crystal  system  theory  remark  result
third transition state along the aqueous HF2⁻ etching pathway of silicon, modeled as Si-Si bond cleavage in the Si(SiH3)(OH)2-SiH3 cluster  1 further explicit water, etchant at 1 mol/L, associative path; at this point: 2 H transfers  B3LYP-D4/C-PCM  -  Si-Si distance (bond to the leaving group) 4.570 Å; magnitude of the imaginary frequency 511 cm-1
the third transition state in the aqueous cleavage of the Si-Si bond of SiF3-Si(SiH3)2GeH3 (a cluster model of SiGe) by HF  3 further explicit waters, etchant at 1 mol/L, associative path; at this point: Si-Si breaks and H transfer  B3LYP-D4/C-PCM  -  Si-Si distance (bond to the leaving group) 3.172 Å; magnitude of the imaginary frequency 54 cm-1
intermediate in the aqueous oxidation of the Si-Si bond of Si(OH)3-SiF3 (a cluster model of silicon) by peracetic acid  3 further explicit waters, etchant at 1 mol/L, multistep oxidation; at this point: with the bond whole  B3LYP-D4/C-PCM  -  Si-Si distance (bond to the leaving group) 2.367 Å
reactant-side complex (gas-phase oxidative addition, Mo(CH2CHCHCH2)2 + Si2H6 → Mo(CH2CHCHCH2)2(SiH3)2)  multiplicity = 3  ωB97X-D3(BJ)  -  Si-Si distance (bond that the reaction breaks) 2.34 Å; Si-Si Mayer bond order (bond that the reaction breaks) 0.91; Mo-Si distance (shorter bond that the reaction forms) 2.55 Å; Mo-Si Mayer bond order (shorter bond that the reaction forms) 0.61; Mo-Si distance (longer bond that the reaction forms) 3.83 Å; Mo-Si Mayer bond order (longer bond that the reaction forms) 0.03
the second intermediate in the aqueous cleavage of the Si-Si bond of SiH2-SiH2 in the ring SiH2(SiH2)5 (a cluster model of amorphous silicon) by HF2⁻  3 further explicit waters, etchant at 1 mol/L, associative path; at this point: with the bond broken and a new group on the center  B3LYP-D4/C-PCM  -  Si-Si distance (bond to the leaving group) 3.442 Å; Si-F distance (new bond) 1.671 Å; angle between the new bond and the bond to the leaving group 159 degrees
intermediate in the aqueous oxidation of the Si-Si bond of Si(OH)3-Si(SiH3)2GeH3 (a cluster model of SiGe) by HO2⁻  3 further explicit waters, etchant at 1 mol/L, multistep oxidation; at this point: adduct  B3LYP-D4/C-PCM  -  Si-Si distance (bond to the leaving group) 2.384 Å
first transition state in the aqueous cleavage of the Si-Si bond of SiF-Si at a corner of a ten-atom cage cut from silicon and capped with H, as on a (111) face (a cluster model of silicon) by OH⁻ with N(CH3)4⁺  3 further explicit waters, etchant at 1 mol/L, its parts already together, associative path; at this point: Si-O forms  B3LYP-D4/C-PCM  -  Si-Si distance (bond to the leaving group) 2.372 Å; magnitude of the imaginary frequency 69 cm-1; Si-O distance (forming bond) 3.014 Å; angle between the forming bond and the bond to the leaving group 173 degrees
the second intermediate in the aqueous oxidation of the Si-Si bond of SiHF2-SiH3 (a cluster model of silicon) by H2O2 with F⁻  3 further explicit waters, etchant at 1 mol/L, its parts already together, multistep oxidation; at this point: adduct  B3LYP-D4/C-PCM  -  Si-Si distance (bond to the leaving group) 2.365 Å; Si-O distance (new bond) 1.799 Å; angle between the new bond and the bond to the leaving group 86 degrees
first transition state in the aqueous cleavage of the Si-Si bond of SiF3-Si(GeH3)3 (a cluster model of SiGe) by OH⁻  3 further explicit waters, etchant at 1 mol/L, associative path; at this point: Si-O forms and 2 H transfers  B3LYP-D4/C-PCM  -  Si-Si distance (bond to the leaving group) 2.323 Å; magnitude of the imaginary frequency 778 cm-1; Si-O distance (forming bond) 2.423 Å; angle between the forming bond and the bond to the leaving group 83 degrees
the first transition state in the aqueous cleavage of the Si-Si bond of SiF3-SiH3 (a cluster model of silicon) by water (helped by NH3)  3 further explicit waters, etchant at 1 mol/L, associative path; at this point: Si-O forms and 2 H transfers  B3LYP-D4/C-PCM  -  Si-Si distance (bond to the leaving group) 2.331 Å; magnitude of the imaginary frequency 126 cm-1; Si-O distance (forming bond) 2.257 Å; angle between the forming bond and the bond to the leaving group 83 degrees
third transition state in the aqueous cleavage of the Si-Si bond of SiHF2-SiH3 (a cluster model of silicon) by F⁻ with NH4⁺  3 further explicit waters, etchant at 1 mol/L, its parts already together, associative path; at this point: 2 H transfers  B3LYP-D4/C-PCM  -  Si-Si distance (bond to the leaving group) 5.961 Å; magnitude of the imaginary frequency 638 cm-1
third intermediate in the aqueous cleavage of the Si-Si bond of SiH2(OH)-SiH3 (a cluster model of silicon) by HF2⁻ with NH4⁺  3 further explicit waters, etchant at 1 mol/L, its parts already together, associative path; at this point: with the bond broken and a new group on the center  B3LYP-D4/C-PCM  -  Si-Si distance (bond to the leaving group) 4.494 Å
transition state of the gas-phase reaction Mo(MeCp)(CO)(NO) + Si(OH)3(Si(OH)3) → Mo(Si(OH)3)2(MeCp)(CO)(NO)  singlet path; second reactant: a molecular model of an oxygen vacancy, which is an Si-Si bond; surface modeled: silica  ωB97X-D3(BJ)  another of the model's groups binds in the highest saddle, which may lie too low  Si-Si distance (breaking bond) 2.39 Å; Si-Si Mayer bond order (breaking bond) 0.68; Mo-Si distance (shorter forming bond) 2.91 Å; Mo-Si Mayer bond order (shorter forming bond) 0.27; Mo-Si distance (longer forming bond) 2.95 Å; Mo-Si Mayer bond order (longer forming bond) 0.30